DFT results

PdAg₂, (001) thin film, about 9 Å thick ({110} on the underlying cubic axes), with Au for the outermost Ag by LDA -> density of states at the Fermi level 0.336 states/eV per atom
YAl₂Si₂ in P-3m1, (11-20) face, 6.3 Å film by r2SCAN+SOC -> density of states at the Fermi level 0.305 states/eV per atom
NbSSe in P63mc by PBE+D3(BJ) -> density of states at the Fermi level 0.992 states/eV per atom
TiMo in Cmmm by PW91 -> density of states at the Fermi level 1.199 states/eV per atom, mean Fermi velocity 4.382 10⁵ m/s
VCoCu in Imm2 by PBE -> density of states at the Fermi level 0.714 states/eV per atom, mean Fermi velocity 3.364 10⁵ m/s
rock-salt AlAs in Fm-3m by rSCAN -> density of states at the Fermi level 0.361 states/eV per atom, mean Fermi velocity 7.315 10⁵ m/s
WGeSi, (110) thin film, about 14 Å thick by PBE -> density of states at the Fermi level 0.618 states/eV per atom
CdIn in Cmmm, (010) face, 18.9 Å film by revPBE (remark: doubtful) -> density of states at the Fermi level 0.429 states/eV per atom